Computed values

Q: What does DFT (LDA) give for Zn2Na2SiSe [P4mm] (+3% biaxial strain in the (001) plane, other dimensions held) (remark: doubtful: the gap is so narrow that the bands may be crossed or inverted)?
A: The calculated electronic band gap is 0.10 eV.